Calculated properties

monoclinic As1 Bi3 S3 (P21/m), (010)-oriented surface, 8.2 Å film by HISS -> VBM depth below vacuum 5.46 eV
NiIn5 (I4/mcm), neutral In vacancy (10-fold site), 24-atom cell by DFT (r2SCAN) -> average nearest-neighbor outward relaxation at the defect site -0.185 Å, maximum host-atom displacement Δr_max 0.270 Å
tetragonal Au1 S2 Tl1 (P4/mbm), point defect Si_Tl, 1 in 8 by DFT (LDA) (remark: doubtful: it includes the strain energy of another functional's geometry) -> substitution energy 2.13 eV
trigonal Al1 Ba1 H1 Sn1 (P3m1), (11-20)-oriented surface, 9.1 Å film by mTASK -> calculated minimum vertical band gap 1.237 eV